DFT results

[r²SCAN+rVV10] amorphous-phase As2Se3, one H2 molecule, lowest-energy interstitial site of one cell, centre 3.15 Å from the nearest pristine host atom, shortest contact with the host H···As 3.14 Å, static configuration (remark: a learned potential made the glass): QTAIM charge of the molecule = -0.02 e, bond length r of the molecule = 0.749 angstrom, maximum host-atom displacement = 0.09 angstrom, glass-network distortion energy ΔE_dist = 0.00 eV
[r²SCAN+rVV10] amorphous-phase TiSi2O6, one CO molecule, at one cell's bottleneck, in a ring of 3 Ti, 3 Si and 6 O atoms, centred 2.06 Å from the nearest atom of the undisturbed glass, closest contact C to O 2.52 Å, at the transition state (remark: a learned potential made the glass): QTAIM charge of the molecule = -0.04 e, bond length r of the molecule = 1.141 angstrom, maximum host-atom displacement = 0.50 angstrom, glass-network distortion energy ΔE_dist = 0.46 eV